amorphous indium-gallium oxide (2:1 In:Ga), O atom (bonded to 3 In and 1 Ga at 1.97 to 2.22 Å), melt-quench model no. 3, without defects by HSE06 on r2SCAN geometries (remark: such values missed their lab check; a learned potential made the glass) → ¹⁷O quadrupole coupling C_Q (eQV_zz/h) 1.60 MHz
amorphous 3:2:1 indium-gallium-zinc oxide, O atom (bonded to 3 In and 1 Ga; 2.93 Å from the defect) at an O vacancy with one H 2.9 Å away (charge -1; as H on metal; the missing O was bonded to 1 In, 1 Ga and 2 Zn; the metals nearest to the vacant site are Ga at 1.7 Å, In at 1.9 Å, Zn at 2.2 Å, Zn at 2.3 Å and In at 3.6 Å) by r²SCAN (remark: such values missed their lab check; a learned potential made the glass; it may ionize in a larger cell; metals trap two of the electrons, and in HSE06 such forms are almost never as stable as charge +1) → ¹⁷O quadrupole coupling C_Q (eQV_zz/h) 1.32 MHz, asymmetry parameter of the nuclear quadrupole interaction 0.21
amorphous In-Ga oxide (In:Ga = 1:5), O atom (bonded to 3 Ga; 3.19 Å from the defect) at an O vacancy holding one H (charge +1; as H on metal; the missing O was bonded to 1 In and 2 Ga; nearest metals Ga at 1.6 Å, In at 2.3 Å, Ga at 2.7 Å, Ga at 2.9 Å and Ga at 3.2 Å) by r²SCAN (remark: such values missed their lab check; a learned potential made the glass; includes a lasting rearrangement of the glass) → ¹⁷O quadrupole coupling C_Q (eQV_zz/h) 4.03 MHz, asymmetry parameter of the nuclear quadrupole interaction 0.25